First-principles data

Formula & Case & Functional & Remark & Result \\
\hline
W(CH3C(CH2)(CH3)N)((CH3)3CN)(N(CH3)2)2 adsorbed on Si-terminated tetragonal WSi2(112) & - & rev-vdW-DF2 & - & longest C-N bond length in the adsorbate 1.50 angstrom \\
Ge-O bond rupture in the SiGe-oxide model cluster GeF$_3$-OSiH$_3$ by the F⁻ anion in aqueous media & 3 additional explicit water molecules, 1 M etchant, associative mechanism & ωB97M-V/C-PCM//B3LYP-D4 & this method missed its lab check & largest free energy barrier at 25 °C measured from the reactants or any preceding minimum 47.8 kJ/mol; log₁₀(k$_{TST}$/s⁻¹) per bond (25 °C, [etchant] = 1 M) 4.4 \\
free pair of neutral yttrium and zirconium atoms & lowest state found, impact parameter b = 0, vs. E$_{cm}$ & scalar-relativistic Hartree-Fock & not checked against measurements & distance of closest approach at 1 eV 2.276 angstrom; distance of closest approach at 3 eV 2.046 angstrom; distance of closest approach at 10 eV 1.750 angstrom; distance of closest approach at 30 eV 1.476 angstrom; distance of closest approach at 100 eV 1.176 angstrom; distance of closest approach at 300 eV 0.914 angstrom \\
Σ3 (110)/(114)[1-10] asymmetric tilt grain boundary in CsCl-type RhAl & - & DFT (PBEsol) & not checked against measurements & grain boundary energy per unit area 1.425 J/m^2 \\